gas-phase reaction e + Ir(C$_2$H$_4$)(CO) → C$_2$H$_4$⁺ + Ir(CO) + 2e | CCSD(T)//ωB97X-D3(BJ) (remark: not checked against measurements) | thermochemical threshold at 0 K: 12.05 eV
the reaction 8/3 WSi2(s) + W(CO)6(g) → 3 SiO2(s) + 7/3 SiC(s) + 11/3 WC(s) | RPBE//rev-vdW-DF2 (remark: this method missed its lab check, putting depositions too far uphill) | electronic energy change of the reaction, ΔE: -12.77 eV | thermodynamic driving force as ΔG of reaction at 200 °C, each gas at 1 bar: -10.70 eV | thermodynamic driving force as ΔG of reaction at 300 °C, each gas at 1 bar: -10.27 eV | thermodynamic driving force as ΔG of reaction at 400 °C, each gas at 1 bar: -9.83 eV
the 180° domain wall on (010) in polar orthorhombic (Pca21) HfO2, with the tetragonal pattern reversed and the polar layers shifted by half a cell, at -2% biaxial strain across the polar axis | HSE06 on r2SCAN+rVV10 geometries (remark: not checked against measurements) | domain wall formation energy (DWE): 370 mJ/m² | barrier for rigid one-step wall motion, O staying in its cation tetrahedron: 258.0 mJ/m²
wurtzite GaN with Sr on 4.17% of the cation sites and Si on 4.17% of the cation sites, stress-free, one quasi-random Ga44Sr2Si2N48 cell | r2SCAN+rVV10 | mass density: 5.967 g cm⁻³ | effective polar phonon frequency (⊥ c): 543 cm⁻¹ | effective IR-active phonon frequency for E ∥ c: 518 cm⁻¹
monoclinic (P21/c) Hf0.75Zr0.25O2 with Al on 12.5% of the cation sites and compensating vacancies on 3.12% of the O sites, stress-free, one quasi-random Hf21Zr7Al4O62 cell | HSE06 (remark: not checked against measurements) | average high-frequency dielectric constant ε$_∞$: 4.13
gas-phase oxidative addition of CH$_3$OH to Ir(acac) to form IrH(CH$_3$O)(acac), acac: acetylacetonate | PW6B95-D3(BJ)//ωB97X-D3(BJ) (remark: the same calculation in ωB97M-V missed its lab check on activation energies) | enthalpy of activation at 298 K (singlet pathway, from separated reactants): -64.1 kJ mol⁻¹
oxygen-doped wurtzite Ga$_{0.75}$Sc$_{0.25}$N (6.25% of the anion sites) with 2.08% compensating cation vacancies, stress-free, one quasi-random Ga35Sc12N45O3 cell, lowest unconstrained path found for polarization reversal in 48 formula units | r2SCAN+rVV10 (remark: not checked against measurements) | energy barrier for polarization reversal: 93.9 meV per formula unit
zinc-blende Ge$_{0.5}$Si$_{0.5}$, Au replacing Ge, ordered model, charge -1 | HSE06 (partly with r2SCAN force constants) + T-matrix (remark: not checked against measurements; rough, as its electronic state depends on the k-points; the real, disordered material conducts heat much less well; the force constants are rough) | resonance frequency for phonon scattering: 1.7 THz
the gas-phase ligand exchange VOCl3 + Zn(C2H5)2 → VO(C2H5)Cl2 + Zn(C2H5)Cl | CCSD(T)//ωB97X-D3(BJ) (remark: not checked against measurements) | heat of reaction ΔH at 298 K: -61.4 kJ mol⁻¹
zinc-blende ZnS, As replacing S | r2SCAN (remark: the spin is unsure) | unpaired electron count at charge 0: 1 | unpaired electron count at charge -1: 0.0
bare Cu(111) surface, etch step CCl4(g) → CCl3 (on 3 Cu) + Cl (on 3 Cu), where the CCl3 is held only through its Cl, with no bond from its C to the surface (CCl4 breaking its C-Cl bond), 0.88 nm² cell | r2SCAN+rVV10 | chlorine-carbon distance in the transition-state geometry, for the bond that breaks: 2.08 angstrom | minimum possible magnitude of the TS imaginary frequency: 160 cm⁻¹
amorphous In$_2$O$_3$ (a-In$_2$O$_3$), In atom (with a share of the trapped electrons; neighbours O at 2.16, 2.20, 2.27 and 2.33 Å; nearest metal In at 2.85 Å; 4.42 Å from the defect) at interstitial H (charge -1; as a hydroxyl; nearest metals In at 2.2 Å, In at 2.4 Å, In at 2.5 Å, In at 3.0 Å and In at 3.4 Å) | LAK ΔSCF on r2SCAN geometries (remark: not checked against measurements; a learned potential made the glass; it may ionize in a larger cell; metals trap two of the electrons, and in HSE06 such forms are almost never as stable as charge +1; without the cell's charged background, about 0.2 eV higher per unit of positive charge) | ΔE$_B$(In 3d) with respect to the pristine-film In average: -0.44 eV